DFT results

zinc-blende Ge₀.₅Si₀.₅ [F-43m], K_Si by r²SCAN (remark: this charge state isn't settled) => Q_Bader(K), q = -2 0.68 e